{"formula": "Si(001) 2x1 (rest of the surface covered with H)", "case": "reaction Si3H8(g) → Si3H7* + H* (dissociative adsorption) at the two atoms of one dimer (bare Si and bare Si), cell area 2.36 nm²", "xc": "transition-state theory on HSE06-D3(BJ)//r2SCAN+rVV10 with a ωB97M-V cluster correction", "remark": "r2SCAN+rVV10 missed its lab check on barriers", "log10 of the rate constant of crossing the barrier in s⁻¹ (from the adsorbed state, 800 °C)": 11.3, "log10 of the rate constant of crossing the barrier in s⁻¹ (from the adsorbed state, 1000 °C)": 11.4}
{"formula": "otherwise clean silicon (001)-(2×1) surface whose top atomic layer is germanium", "case": "reaction SiH2Cl* → SiHCl* + H* (decomposition of an adsorbed fragment; the group's H moves to a surface Ge atom that is three or more bonds from its site, and its Si atom bonds to a surface Ge atom that is three or more bonds from its site) at the two atoms of one dimer (Ge-SiH2Cl and Ge-Cl), 2.36 nm² supercell", "xc": "transition-state theory on HSE06-D3(BJ)//r2SCAN+rVV10", "remark": "r2SCAN+rVV10 missed its lab check on barriers; a lower path may exist; a state with two lone dangling bonds may have a lower, spin-polarized form", "log10 of the rate constant of crossing the barrier in s⁻¹ (400 °C)": -4.3, "log10 of the rate constant of crossing the barrier in s⁻¹ (600 °C)": -0.6, "log10 of the rate constant of crossing the barrier in s⁻¹ (800 °C)": 1.8, "log10 of the rate constant of crossing the barrier in s⁻¹ (1000 °C)": 3.4}
{"formula": "α-cristobalite SiO2(101) with 4.9 single Si-OH groups per nm²", "case": "etch step (*O)3SiF + HF(g) + H2O(g) → (*O)2SiF2 + *OH + H2O(g) (HF breaking the Si-O back bond, with H2O as the proton's relay), 1.63 nm² supercell", "xc": "transition-state theory on rev-vdW-DF2//r2SCAN+rVV10", "remark": "r2SCAN+rVV10 missed its lab check on barriers; a lower path may exist; the products lie above the transition state", "log10 of the rate constant of crossing the barrier in s⁻¹ (from the adsorbed state, 25 °C)": -10.7, "log10 of the rate constant of crossing the barrier in s⁻¹ (from the adsorbed state, 250 °C)": -1.4, "log10 of the rate constant of crossing the barrier in s⁻¹ (from the adsorbed state, 600 °C)": 3.6}